Computed values

NaCl-type lanthanum monotelluride
functional: GGA-PBEsol
shear modulus G: 24 GPa
modulus of elasticity: 63 GPa

nickeline (NiAs) (P63/mmc)
functional: r²SCAN
shear modulus G: 58 GPa
modulus of elasticity: 154 GPa

ErBi (erbium bismuthide) (Fm-3m, No. 225)
functional: r2SCAN+rVV10
shear modulus G: 40 GPa
modulus of elasticity: 99 GPa

Ta2CrO6 (P42/mnm, No. 136)
functional: r²SCAN
shear modulus G: 112 GPa
modulus of elasticity: 287 GPa

Zn2PbGeN4 (Pmn21, No. 31)
functional: r²SCAN
shear modulus G: 76 GPa
modulus of elasticity: 195 GPa

In2Pd3P (Cmcm, No. 63)
functional: r²SCAN
shear modulus G: 34 GPa
modulus of elasticity: 94 GPa

Sr16BeZn7P16 (P1)
functional: r²SCAN
shear modulus G: 28 GPa
modulus of elasticity: 68 GPa

monoclinic cobalt monogermanide (C2/m, No. 12)
functional: r²SCAN
shear modulus G: 96 GPa
modulus of elasticity: 242 GPa